Q: What does a learned potential, on slabs that it relaxed and DFT didn't give for Sr(OH)₂·2H₂O (Cm)?
A: The mean surface energy γ of the equilibrium morphology (slabs relaxed by ML force field, not by DFT) is 0.35 J/m^2, the percentage area of the dominant form in the equilibrium habit, from slabs optimised with a machine-learned interatomic potential and not DFT is 26 %, the equilibrium morphology flatness from MLFF-optimised slabs without DFT re-optimisation is 1.45, the Wulff shape elongation (MLIP-relaxed slabs, no DFT relaxation) is 1 and the sphericity of the equilibrium crystal shape from slabs relaxed with a machine-learning potential rather than DFT is 0.89.

Task: estimate the a learned potential, on slabs that it relaxed and DFT didn't result for beta-NiAl.
Answer: mean surface energy γ of the equilibrium morphology (slabs relaxed by ML force field, not by DFT) 1.94 J/m^2, percentage area of the dominant form in the equilibrium habit, from slabs optimised with a machine-learned interatomic potential and not DFT 97 %, equilibrium morphology flatness from MLFF-optimised slabs without DFT re-optimisation 1, Wulff shape elongation (MLIP-relaxed slabs, no DFT relaxation) 1 and sphericity of the equilibrium crystal shape from slabs relaxed with a machine-learning potential rather than DFT 0.91

Q: What does a learned potential, on slabs that it relaxed and DFT didn't give for BaBe₂(BO₃)₂ (C2/m)?
A: The mean surface energy γ of the equilibrium morphology (slabs relaxed by ML force field, not by DFT) is 0.80 J/m^2, the percentage area of the dominant form in the equilibrium habit, from slabs optimised with a machine-learned interatomic potential and not DFT is 48 %, the equilibrium morphology flatness from MLFF-optimised slabs without DFT re-optimisation is 1.26, the Wulff shape elongation (MLIP-relaxed slabs, no DFT relaxation) is 1.14 and the sphericity of the equilibrium crystal shape from slabs relaxed with a machine-learning potential rather than DFT is 0.87.